First-principles data

| compound | symmetry | system | theory | remark | bulk elastic modulus [GPa] |
|---|---|---|---|---|---|
| K₄HClBr₂ | P2/m | - | DFT-r2SCAN | - | 16 |
| In₂GaAl₂Sb₅ | I4̄m2 | - | PET-OMAD-S (machine-learned potential) | - | 46 |
| ZrIrAs | P4̄3m | - | PET-OMat-S (machine-learned potential) | - | 134 |
| IrSn₂ | Fm3̄m | - | vdW-DF-C09 | - | 131 |
| Sc₃Ir₂Hg₃ | P6̄2m | in the Sc₃Ir₂Ag₃ lattice | MACE-MPA-0 (machine-learned potential) | - | 116 |
| Pd₇Cu | I4/mmm | - | GFN1-xTB (tight binding) | - | 139 |
| InBPSb | P3m1 | - | DFT-r2SCAN | - | 77 |
| Ba2UAu2S5 | C2/m | - | PET-OMat-S+D3(BJ) (machine-learned potential) | - | 55 |
| V₃Rh₂Pt | P4/mmm | - | DFT-PBEsol | - | 262 |
| Sc₂Pd₆B | Fm3̄m | - | SevenNet-0 (machine-learned potential) | - | 151 |
| Mn₇Ni | I4/mmm | - | MACE-MPA-0 (machine-learned potential) | not the ground state | 125 |
| MnAgF6 | R-3 | - | SevenNet-l3i5 (machine-learned potential) | - | 23 |
| Cd3Zn3SSe5 | P3m1 | - | Stillinger-Weber (force field) | - | 63 |
| TiMo₂CrN₄ | P3m1 | - | MACE-MPA-0 (machine-learned potential) | - | 350 |
| Sr₃Bi₂ (tristrontium dibismuthide) | R3̄c | - | DFT-PBEsol | - | 24 |
| SrGa₂ (strontium digallide) | P6/mmm | - | DFT-r2SCAN | - | 49 |